Calculations on the SiH3SiH2SiH2_ads → SiH3SiH2_ads + SiH2_ads step on the Ru/Si-terminated surface of CsCl-type RuSi(110) with harmonic transition-state theory on r2SCAN+rVV10//rev-vdW-DF2 (remark: the same calculation in rev-vdW-DF2 missed its lab check on barriers; a bond is so stretched that an adsorbate may be little more than its pieces; the barrier may be too low, as DFT didn't follow the whole path) yield a lg(k_rev/s⁻¹) at 300 °C, site-normalised, unit coverages of 6.7.

With harmonic transition-state theory on r2SCAN+rVV10//rev-vdW-DF2, we obtain for the reaction Al(CH3)3* + WCl5* → Al(CH3)3Cl* + WCl4* on W(110) (remark: the same calculation in rev-vdW-DF2 missed its lab check on barriers; a bond is so stretched that an adsorbate may be little more than its pieces; only an estimate, as no saddle converged) a lg(k_rev/s⁻¹) at 300 °C, site-normalised, unit coverages of 2.1.

Calculations on the dissociation of adsorbed SiI3OCH3 into adsorbed CH3O and SiI3 on the Si-terminated TaSi2(10-12) surface with harmonic transition-state theory on RPBE//rev-vdW-DF2 (remark: the path may rise further; only an estimate, as no saddle converged; further bonds break past the saddle) yield a lg(k_rev/s⁻¹) at 300 °C, site-normalised, unit coverages of -0.2 and a reactive sticking coefficient at 300 °C (log10) of -15.0.

Calculations on the reaction CuI* + H* → Cu* + HI* on Al-terminated θ-CuAl2(001) with harmonic transition-state theory on optB88-vdW//rev-vdW-DF2 (remark: the same calculation in rev-vdW-DF2 missed its lab check on barriers; the surface itself rearranges; a lower path, on which other bonds change too, may exist; only an estimate, as no saddle converged) yield a lg(k_rev/s⁻¹) at 300 °C, site-normalised, unit coverages of 11.6.